Ga2O3(010) (β phase) with a hydroxylated surface of 5.8 terminal and 5.8 bridging OH per square nanometre, etch step *Ga + *OH + HF(g) + NH3(g) → *Ga-F + H2O(g) + NH3(g) (HF turning OH into H2O, with NH3 as the proton's relay), 1.37 nm² cell
functional: rev-vdW-DF2//r2SCAN+rVV10
remark: not checked against measurements; a better way to the gas may need less
desorption energy E_des of both gas-phase products: 2.05 eV

GaAs(110), with one OH on each top Ga and one H on each top As, etch step *Ga + *OH + HCl(g) + H2O(g) → *Ga-Cl + H2O(g) + H2O(g) (HCl turning OH into H2O, with H2O as the proton's relay), 1.35 nm² cell
functional: RPBE//r2SCAN+rVV10
remark: not checked against measurements; a better way to the gas may need less; the surface is metastable, as it has a lower form
desorption energy of the two gaseous products together: 0.48 eV

α-cristobalite SiO2(101) with 4.9 single silanols per nm², etch step (*NH)SiF2(CH3) + HF(g) + NH3(g) → *NH2 + NH3(g) + SiF3(CH3)(g) (HF breaking the last Si-N back bond, with NH3 as the proton's relay), 1.63 nm² cell
functional: r2SCAN+rVV10
remark: not checked against measurements; a better way to the gas may need less
desorption energy E_des of both gas-phase products: 0.87 eV

amorphous HfO2 surface bearing 6.7 OH per square nanometre, etch step *Hf + *OH + HF(g) + HF(g) → *Hf-F + HF(g) + H2O(g) (HF turning OH into H2O, with a second HF as the proton's relay), 1.19 nm² cell
functional: RPBE//r2SCAN+rVV10
remark: not checked against measurements; a better way to the gas may need less; one patch of a glass that a learned potential made
desorption energy of the two gaseous products together: 0.83 eV

NH2/NH-terminated β-Si3N4(10-10) (4.5 NH2/nm², 4.5 NH/nm²), etch step (*N)3Si(NH2) + HF(g) + H2O(g) → (*N)3SiF + H2O(g) + NH3(g) (HF replacing NH2, with H2O as the proton's relay), 1.32 nm² cell
functional: RPBE//r2SCAN+rVV10
remark: not checked against measurements; a better way to the gas may need less
desorption energy E_des of both gas-phase products: 0.36 eV